{"compound": "amorphous InGaZnO4 generated with a cooling rate of 3 K/ps", "system": "In atom (neighbours O at 2.16, 2.19, 2.20, 2.21 and 2.24 Å; H at 1.89 Å; nearest metal Ga at 3.09 Å; 1.89 Å from the defect) at interstitial H (charge -1; as H on metal; nearest metals In at 1.9 Å, In at 2.0 Å, Ga at 2.7 Å, Ga at 2.8 Å and Zn at 3.0 Å)", "method": "LAK ΔSCF on r2SCAN geometries", "remark": "not checked against measurements; a learned potential made the glass; usually not the lowest form at this charge; without the cell's charged background, about 0.2 eV higher per unit of positive charge", "In 3d XPS binding energy shift vs. the mean over In atoms in the defect-free film [eV]": -0.22}
{"compound": "amorphous In-Ga oxide (In:Ga = 1:5)", "system": "In atom (neighbours O at 2.13, 2.13, 2.18, 2.20, 2.21 and 2.64 Å; nearest metal Ga at 3.04 Å), defect-free, quenched sample 2", "method": "r2SCAN ΔSCF", "remark": "not checked against measurements; a learned potential made the glass", "In 3d XPS binding energy shift vs. the mean over In atoms in the defect-free film [eV]": 0.38}
{"compound": "amorphous In2O3 (a-In2O3)", "system": "In atom (neighbours O at 2.05, 2.11, 2.16 and 2.28 Å; H at 1.88 Å; nearest metal In at 3.10 Å; 1.88 Å from the defect) at an O vacancy holding one H (charge +1; as H on metal; the missing O was bonded to 4 In; nearest metals In at 2.2 Å, In at 2.2 Å, In at 2.4 Å, In at 2.6 Å and In at 3.6 Å)", "method": "r2SCAN ΔSCF", "remark": "not checked against measurements; a learned potential made the glass; includes a lasting rearrangement of the glass; without the cell's charged background, about 0.2 eV higher per unit of positive charge", "In 3d XPS binding energy shift vs. the mean over In atoms in the defect-free film [eV]": 0.01}
{"compound": "atomistic model 2 of the all-amorphous SiO2-on-InGaZnO4 stack", "system": "In atom (bonded to 5 O at 2.08 to 2.24 Å; 6.5 Å into the amorphous InGaZnO4 from the interface) in a stack", "method": "HSE06 ΔSCF", "remark": "atoms' shifts narrowly missed their lab check; one small model of the interface", "ΔEB(In 3d) referenced to the average line position inside the a-InGaZnO4 layer [eV]": -0.20}
{"compound": "amorphous InZnO_x (In/Zn = 1/3)", "system": "In atom (with a share of the trapped electrons; neighbours O at 2.11, 2.18, 2.21 and 2.28 Å; nearest metal In at 3.02 Å; 1.96 Å from the defect) at an O vacancy (charge 0; the missing O was bonded to 3 In and 1 Zn; nearest metals In at 2.0 Å, In at 2.0 Å, In at 2.7 Å, Zn at 2.7 Å and Zn at 2.9 Å)", "method": "LAK ΔSCF on r2SCAN geometries", "remark": "not checked against measurements; a learned potential made the glass; it may ionize in a larger cell", "In 3d XPS binding energy shift vs. the mean over In atoms in the defect-free film [eV]": -0.38}
{"compound": "amorphous In-Ga-Zn-O (In:Ga:Zn = 2:2:1)", "system": "In atom (with a share of the trapped electrons; neighbours O at 2.17, 2.18, 2.20, 2.29 and 2.34 Å; nearest metal In at 2.83 Å; 4.95 Å from the defect) at interstitial H (charge -1; as a hydroxyl; nearest metals Ga at 2.4 Å, Zn at 2.4 Å, Ga at 2.6 Å, In at 2.8 Å and Zn at 2.9 Å)", "method": "HSE06 ΔSCF on r2SCAN geometries", "remark": "not checked against measurements; a learned potential made the glass; it may ionize in a larger cell; metals trap two of the electrons, and in HSE06 such forms are almost never as stable as charge +1; without the cell's charged background, about 0.2 eV higher per unit of positive charge", "In 3d XPS binding energy shift vs. the mean over In atoms in the defect-free film [eV]": -0.20}
{"compound": "amorphous In-Ga-Zn oxide (In:Ga:Zn = 3:1:1)", "system": "In atom (with a share of the trapped electrons; neighbours O at 2.04, 2.15, 2.19 and 2.53 Å; nearest metal Ga at 2.67 Å; 2.87 Å from the defect) at an O vacancy holding one H (charge -1; as H on metal; the missing O was bonded to 3 In and 1 Ga; nearest metals Ga at 1.7 Å, In at 2.4 Å, In at 2.6 Å, In at 2.9 Å and In at 3.4 Å)", "method": "LAK ΔSCF on r2SCAN geometries", "remark": "not checked against measurements; a learned potential made the glass; it may ionize in a larger cell; metals trap two of the electrons, and in HSE06 such forms are almost never as stable as charge +1; includes a lasting rearrangement of the glass; without the cell's charged background, about 0.2 eV higher per unit of positive charge", "In 3d XPS binding energy shift vs. the mean over In atoms in the defect-free film [eV]": -0.58}
{"compound": "amorphous In-Ga-Zn-O (In:Ga:Zn = 4:2:3)", "system": "In atom (neighbours O at 2.10, 2.21, 2.25 and 2.32 Å; H at 1.75 Å; nearest metal Ga at 3.06 Å; 1.75 Å from the defect) at interstitial H (charge -1; as H on metal; nearest metals In at 1.7 Å, In at 2.1 Å, Zn at 2.9 Å, Ga at 3.0 Å and In at 3.1 Å)", "method": "LAK ΔSCF on r2SCAN geometries", "remark": "not checked against measurements; a learned potential made the glass; usually not the lowest form at this charge; without the cell's charged background, about 0.2 eV higher per unit of positive charge", "In 3d XPS binding energy shift vs. the mean over In atoms in the defect-free film [eV]": -0.05}
{"compound": "amorphous In-Ga-Zn oxide (In:Ga:Zn = 2:1:1)", "system": "In atom (neighbours O at 2.06, 2.09, 2.12 and 2.30 Å; H at 1.85 Å; nearest metal Ga at 3.11 Å; 1.85 Å from the defect) at an O vacancy holding two H (charge 0; as two H on metals; the missing O was bonded to 4 In; nearest metals In at 1.9 Å, In at 2.4 Å, In at 2.6 Å, In at 3.5 Å and In at 3.6 Å)", "method": "HSE06 ΔSCF on r2SCAN geometries", "remark": "not checked against measurements; a learned potential made the glass; includes a lasting rearrangement of the glass", "In 3d XPS binding energy shift vs. the mean over In atoms in the defect-free film [eV]": 0.13}
{"compound": "amorphous In-Zn oxide (In:Zn = 5:1)", "system": "In atom (neighbours O at 2.07, 2.09, 2.11, 2.11 and 2.23 Å; nearest metal Zn at 3.10 Å), defect-free, quenched sample 2", "method": "HSE06 ΔSCF on r2SCAN geometries", "remark": "not checked against measurements; a learned potential made the glass", "In 3d XPS binding energy shift vs. the mean over In atoms in the defect-free film [eV]": 0.05}
{"compound": "amorphous In-Ga-Zn oxide (In:Ga:Zn = 5:1:3)", "system": "In atom (with a share of the trapped electrons; neighbours O at 2.11, 2.20, 2.20, 2.22 and 2.49 Å; nearest metal In at 2.84 Å; 2.12 Å from the defect) at an O vacancy (charge 0; the missing O was bonded to 3 In and 1 Ga; nearest metals In at 2.0 Å, In at 2.1 Å, In at 2.3 Å, Ga at 2.6 Å and In at 3.5 Å)", "method": "r2SCAN ΔSCF", "remark": "not checked against measurements; a learned potential made the glass; it may ionize in a larger cell", "In 3d XPS binding energy shift vs. the mean over In atoms in the defect-free film [eV]": -0.35}
{"compound": "amorphous In-Ga-Zn oxide (In:Ga:Zn = 3:1:2)", "system": "In atom (with a share of the trapped electrons; neighbours O at 2.10, 2.12, 2.29 and 2.55 Å; nearest metal In at 2.84 Å; 2.72 Å from the defect) at interstitial H (charge -1; as a hydroxyl; nearest metals Ga at 2.4 Å, In at 2.6 Å, Zn at 2.7 Å, In at 2.7 Å and In at 2.9 Å)", "method": "r2SCAN ΔSCF", "remark": "not checked against measurements; a learned potential made the glass; metals trap two of the electrons, and in HSE06 such forms are almost never as stable as charge +1; includes a lasting rearrangement of the glass; without the cell's charged background, about 0.2 eV higher per unit of positive charge", "In 3d XPS binding energy shift vs. the mean over In atoms in the defect-free film [eV]": -0.08}
{"compound": "amorphous InGaO_x (In/Ga = 3/1)", "system": "random atom, undefected", "method": "r2SCAN ΔSCF", "remark": "not checked against measurements; a learned potential made the glass", "average In 3d chemical shift from the mean indium binding energy in the defect-free film (8 sites) [eV]": 0.01, "In 3d core-level shift (CLS) from the mean In 3d BE of the defect-free film, minimum across 8 sites [eV]": -0.32, "In 3d core-level binding energy shift relative to the In average in the defect-free film (maximum over 8 sites) [eV]": 0.35, "site-to-site variation (1σ) in the In 3d core-level shift across 8 sites [eV]": 0.23, "average In 3d binding energy shift of the 5 In atoms coordinated by 5 O, with respect to the In average in the defect-free film [eV]": 0.07, "average In 3d binding energy shift of the 3 In atoms coordinated by 6 O, with respect to the In average in the defect-free film [eV]": -0.09}
{"compound": "amorphous In-Ga-Zn-O (In:Ga:Zn = 1:2:1)", "system": "In atom (with a share of the trapped electrons; neighbours O at 2.12, 2.14, 2.22, 2.31 and 2.52 Å; nearest metal Ga at 2.60 Å; 4.31 Å from the defect) at interstitial H (charge -1; as a hydroxyl; nearest metals Ga at 2.4 Å, In at 2.5 Å, Ga at 2.8 Å, Ga at 2.9 Å and In at 3.0 Å)", "method": "r2SCAN ΔSCF", "remark": "not checked against measurements; a learned potential made the glass; it may ionize in a larger cell; metals trap two of the electrons, and in HSE06 such forms are almost never as stable as charge +1; includes a lasting rearrangement of the glass; without the cell's charged background, about 0.2 eV higher per unit of positive charge", "In 3d XPS binding energy shift vs. the mean over In atoms in the defect-free film [eV]": -0.89}
{"compound": "amorphous In-Ga-Zn-O (In:Ga:Zn = 10:1:1)", "system": "In atom (with a share of the trapped electrons; neighbours O at 2.12, 2.16, 2.18, 2.25 and 2.48 Å; nearest metal In at 2.74 Å; 5.03 Å from the defect) at interstitial H (charge -1; as a hydroxyl; nearest metals In at 2.6 Å, Zn at 2.6 Å, In at 2.7 Å, In at 2.8 Å and Zn at 2.9 Å)", "method": "LAK ΔSCF on r2SCAN geometries", "remark": "not checked against measurements; a learned potential made the glass; it may ionize in a larger cell; metals trap two of the electrons, and in HSE06 such forms are almost never as stable as charge +1; without the cell's charged background, about 0.2 eV higher per unit of positive charge", "In 3d XPS binding energy shift vs. the mean over In atoms in the defect-free film [eV]": -0.71}
{"compound": "zinc-blende InP", "space_group": "F-43m", "system": "interstitial In, charge +1, atom: In with 4 P at 2.69 to 2.70 Å and 6 In at 3.09 to 3.10 Å, part of the defect", "method": "r2SCAN ΔSCF", "remark": "such values missed their lab check, which had only other elements; one k-point can split like atoms by about 0.3 eV", "In 3d XPS chemical shift relative to the defect-free host [eV]": -0.07, "initial-state component of the indium 3d XPS chemical shift, referenced to the defect-free host [eV]": 0.17, "core-hole screening component of the indium 3d XPS chemical shift vs. the defect-free crystal [eV]": -0.24}
{"compound": "Al2O3 on the cation-terminated (001) face of In0.5Ga0.5As", "system": "In atom (bonded to 3 O at 2.09 to 2.35 Å and 2 As at 2.66 to 2.84 Å; 0.2 Å into the In0.5Ga0.5As from the interface) in a stack", "method": "HSE06 ΔSCF", "remark": "atoms' shifts narrowly missed their lab check; one small model of the interface; the alloy is an ordered stand-in", "EB − ⟨EB⟩ for In 3d (average taken inside the In0.5Ga0.5As) [eV]": 0.43}
{"compound": "amorphous In-Ga oxide (In:Ga = 1:1)", "system": "In atom (with a share of the trapped electrons; neighbours O at 2.11 and 2.18 Å; nearest metal In at 2.83 Å; 1.76 Å from the defect) at an O vacancy holding one H (charge -1; as H on metal; the missing O was bonded to 2 In and 1 Ga; nearest metals In at 1.8 Å, In at 2.1 Å, Ga at 2.1 Å, In at 3.7 Å and Ga at 3.7 Å)", "method": "HSE06 ΔSCF on r2SCAN geometries", "remark": "not checked against measurements; a learned potential made the glass; metals trap two of the electrons, and in HSE06 such forms are almost never as stable as charge +1; without the cell's charged background, about 0.2 eV higher per unit of positive charge", "In 3d XPS binding energy shift vs. the mean over In atoms in the defect-free film [eV]": -0.34}
{"compound": "all-amorphous Al2O3-on-InGa3Zn2O8 stack", "system": "In atom (bonded to 5 O at 2.03 to 2.31 Å; 3.1 Å from the defect's centre; 2.4 Å into the amorphous InGa3Zn2O8 from the interface) at an O vacancy with added 2 H (charge +4; 0.7 Å into the amorphous InGa3Zn2O8 from the interface) in a stack", "method": "PBEsol ΔSCF on HSE06 geometries", "remark": "atoms' shifts narrowly missed their lab check; one small model of the interface; includes a wider rearrangement of the stack; the passivant doesn't stay bonded at the defect", "ΔBE(In 3d) vs. the interior mean of defect-free amorphous InGa3Zn2O8 [eV]": 0.80, "initial-state (IS) core-level shift ΔEIS of In 3d, with the mean binding energy inside the defect-free amorphous InGa3Zn2O8 taken as zero [eV]": 0.84, "final-state relaxation component of the indium 3d photoemission shift from the average line inside the amorphous InGa3Zn2O8 before the defect is introduced [eV]": -0.04}
{"compound": "amorphous In-Ga-Zn-O (In:Ga:Zn = 5:1:6)", "system": "nearest metal to an H on metal at interstitial H (charge -1)", "method": "HSE06 ΔSCF on r2SCAN geometries", "remark": "not checked against measurements; a learned potential made the glass; without the cell's charged background, about 0.2 eV higher per unit of positive charge; some sites include a lasting rearrangement of the glass; most sites probably have a lower form", "mean In 3d core-level binding-energy shift over 6 In sites (relative to the In mean in the defect-free film) [eV]": -0.13, "minimum In 3d core-level shift (CLS) across 6 In sites, referenced to the mean In binding energy in the defect-free film [eV]": -0.60, "XPS binding-energy shift of In 3d from the indium average in the defect-free film (highest value among 6 sites where the probed atom is In) [eV]": 0.19, "mean Zn 2p core-level binding-energy shift over 9 Zn sites (relative to the Zn mean in the defect-free film) [eV]": 0.06, "minimum Zn 2p core-level shift (CLS) across 9 Zn sites, referenced to the mean Zn binding energy in the defect-free film [eV]": -0.18, "XPS binding-energy shift of Zn 2p from the zinc average in the defect-free film (highest value among 9 sites where the probed atom is Zn) [eV]": 0.21}
{"compound": "amorphous InZnO_x (In/Zn = 1/2)", "system": "In atom (neighbours O at 2.13, 2.15, 2.18, 2.19 and 2.46 Å; H at 1.86 Å; nearest metal Zn at 3.10 Å; 1.86 Å from the defect) at interstitial H (charge -1; as H on metal; nearest metals In at 1.9 Å, In at 1.9 Å, In at 3.1 Å, Zn at 3.1 Å and Zn at 3.2 Å)", "method": "LAK ΔSCF on r2SCAN geometries", "remark": "not checked against measurements; a learned potential made the glass; usually not the lowest form at this charge; without the cell's charged background, about 0.2 eV higher per unit of positive charge", "In 3d XPS binding energy shift vs. the mean over In atoms in the defect-free film [eV]": 0.12}
{"compound": "amorphous In-Ga-Zn-O (In:Ga:Zn = 2:3:1)", "system": "In atom (neighbours O at 2.07, 2.10, 2.13, 2.15, 2.27 and 2.53 Å; nearest metal Zn at 3.10 Å), quenched sample no. 1, free of defects", "method": "LAK ΔSCF on r2SCAN geometries", "remark": "not checked against measurements; a learned potential made the glass", "In 3d XPS binding energy shift vs. the mean over In atoms in the defect-free film [eV]": -0.50}
{"compound": "amorphous InZnO_x (In/Zn = 1/1)", "system": "In atom (with a share of the trapped electrons; neighbours O at 2.09, 2.10, 2.14 and 2.19 Å; nearest metal In at 2.95 Å; 3.92 Å from the defect) at interstitial H (charge -1; as a hydroxyl; nearest metals In at 2.6 Å, In at 2.6 Å, Zn at 2.7 Å, In at 2.7 Å and In at 2.9 Å)", "method": "HSE06 ΔSCF on r2SCAN geometries", "remark": "not checked against measurements; a learned potential made the glass; it may ionize in a larger cell; metals trap two of the electrons, and in HSE06 such forms are almost never as stable as charge +1; without the cell's charged background, about 0.2 eV higher per unit of positive charge", "In 3d XPS binding energy shift vs. the mean over In atoms in the defect-free film [eV]": -0.10}
{"compound": "amorphous In-Ga-Zn-O (In:Ga:Zn = 3:2:1)", "system": "In atom (with a share of the trapped electrons; neighbours O at 2.11, 2.12, 2.23 and 2.63 Å; nearest metal In at 2.86 Å; 2.5 Å from the defect) at an O vacancy holding one H (charge -1; as H on metal; the missing O was bonded to 2 In and 1 Zn; nearest metals In at 2.0 Å, Zn at 2.3 Å, In at 2.5 Å, Ga at 2.8 Å and Ga at 3.4 Å)", "method": "LAK ΔSCF on r2SCAN geometries", "remark": "not checked against measurements; a learned potential made the glass; it may ionize in a larger cell; metals trap two of the electrons, and in HSE06 such forms are almost never as stable as charge +1; without the cell's charged background, about 0.2 eV higher per unit of positive charge", "In 3d XPS binding energy shift vs. the mean over In atoms in the defect-free film [eV]": -0.66}
{"compound": "amorphous InGaO_x (In/Ga = 1/2)", "system": "In atom (neighbours O at 2.12, 2.15, 2.19, 2.20 and 2.35 Å; H at 1.97 Å; nearest metal Ga at 3.02 Å; 1.97 Å from the defect) at an O vacancy holding two H (charge 0; as two H on metals; the missing O was bonded to 1 In and 2 Ga; nearest metals Ga at 1.9 Å, In at 2.4 Å, In at 3.1 Å, Ga at 3.3 Å and Ga at 3.4 Å)", "method": "HSE06 ΔSCF on r2SCAN geometries", "remark": "not checked against measurements; a learned potential made the glass; includes a lasting rearrangement of the glass", "In 3d XPS binding energy shift vs. the mean over In atoms in the defect-free film [eV]": -0.52}
{"compound": "amorphous In-Ga-Zn-O (In:Ga:Zn = 1:3:6)", "system": "In atom (neighbours O at 2.06, 2.11, 2.27, 2.30 and 2.54 Å; H at 2.04 Å; nearest metal Ga at 3.21 Å; 1.82 Å from the defect) at an O vacancy holding one H (charge +1; as H on metal; the missing O was bonded to 2 In, 1 Ga and 1 Zn; nearest metals In at 1.8 Å, Zn at 2.2 Å, Ga at 2.2 Å, In at 2.5 Å and Zn at 3.4 Å)", "method": "LAK ΔSCF on r2SCAN geometries", "remark": "not checked against measurements; a learned potential made the glass; includes a lasting rearrangement of the glass; without the cell's charged background, about 0.2 eV higher per unit of positive charge", "In 3d XPS binding energy shift vs. the mean over In atoms in the defect-free film [eV]": 0.38}
{"compound": "amorphous In-Ga-Zn oxide (In:Ga:Zn = 4:1:1)", "system": "In atom (neighbours O at 2.05, 2.12, 2.15, 2.15 and 2.19 Å; nearest metal In at 3.03 Å), defect-free, quenched sample 4", "method": "r2SCAN ΔSCF", "remark": "not checked against measurements; a learned potential made the glass", "In 3d XPS binding energy shift vs. the mean over In atoms in the defect-free film [eV]": 0.06}